DFT results

Within r²SCAN, C16 RhZr₂ is found to have a formation energy of -0.60 eV/atom. O₆Si₂Sn (C2/c) was studied in WC (remark: doubtful: it includes the strain energy of another functional's geometry), where its formation energy equals -2.38 eV/atom. A sheet of Ge4TeSe3 was studied in PET-MAD-S 1.6 (machine-learned potential) (remark: doubtful: it relaxed to a cell whose proportions differ from the given one's by over 8%), where its formation energy equals -0.08 eV/atom. Within AM05, Hf₂MoSi₈Ti (P2) is found to have a formation energy of -0.64 eV/atom. CuO₂Sn (P4mm) was studied in PBE+D3 (remark: doubtful: it includes the strain energy of another functional's geometry), where its formation energy equals -0.82 eV/atom. Within RPBE, Si₆VW₂ (Fmmm) (remark: doubtful: it includes the strain energy of another functional's geometry) is found to have a formation energy of -0.35 eV/atom. Within vdW-DF-cx, a 2D form of GeSSe (P2₁/m) (1-layer slab) (remark: doubtful: it includes the strain energy of another functional's geometry) is found to have a formation energy of -0.19 eV/atom. Co2O3 (R-3c) was studied in GGA-PBEsol (remark: doubtful: it includes the strain energy of another functional's geometry), where its formation energy equals -1.17 eV/atom. Within GGA-PBEsol, cubic caesium tin bromide is found to have a formation energy of -1.35 eV/atom. Within GGA-PBEsol, Ga4Al2As3P3 (P1) is found to have a formation energy of -0.39 eV/atom. Within GGA-PBEsol, molybdenum diphosphide (MoP₂) (Cmc2₁) is found to have a formation energy of -0.64 eV/atom. Within PET-OMat-S (machine-learned potential), AlAs₃Ga₂In₃P₃ (P31m) is found to have a formation energy of -0.27 eV/atom. Within revTPSS, yttrium indate (YInO₃) (Pm) (remark: doubtful: it includes the strain energy of another functional's geometry) is found to have a formation energy of -2.52 eV/atom. Within GGA-PBE, InAl2P3 (Imm2) (remark: doubtful: it includes the strain energy of another functional's geometry) is found to have a formation energy of -0.50 eV/atom. GaInSSe (P6₃mc) was studied in rev-vdW-DF2, where its formation energy equals -0.57 eV/atom. GeMg₄O₈Si (P3m1) was studied in PBE+D3 (remark: doubtful: it includes the strain energy of another functional's geometry), where its formation energy equals -2.58 eV/atom. Within PET-OMat-S (machine-learned potential), Al₃As₂P (P3m1) is found to have a formation energy of -0.52 eV/atom. Within rev-vdW-DF2, Cs2Pt3Se4 (Fmmm) is found to have a formation energy of -0.66 eV/atom. Within PET-MAD-S 1.6 (machine-learned potential), a 2D form of monoclinic molybdenum(IV) telluride (1-layer slab) (remark: doubtful: it includes the strain energy of another functional's geometry) is found to have a formation energy of -0.28 eV/atom. Measurements on WTe2 (Pmn21) find a formation enthalpy of -38 kJ/mol (single crystal, 298.15 K, fluorine combustion calorimetry). tungsten(IV) telluride (WTe₂) (Pmn2₁) was studied in PET-OMat-S (machine-learned potential) (remark: doubtful: it includes the strain energy of another functional's geometry), where its formation energy equals -0.07 eV/atom. Within rev-vdW-DF2, a 2D form of NiSb₂Te₄ (R3̄m) (1-layer slab) is found to have a formation energy of -0.01 eV/atom. Within GGA-PBEsol, Zr3Zn (P63/mmc) is found to have a formation energy of -0.11 eV/atom. Within SCAN, SnSb2Se2Te2 (R3m) (remark: doubtful: it includes the strain energy of another functional's geometry) is found to have a formation energy of -0.21 eV/atom. When MnAs (kaneite, P63/mmc) is measured, the formation enthalpy is -57.3 kJ/mol (single crystal, 298.15 K). manganese monoarsenide (MnAs) (Pnma) was studied in AM05 (remark: doubtful: it includes the strain energy of another functional's geometry), where its formation energy equals -0.24 eV/atom.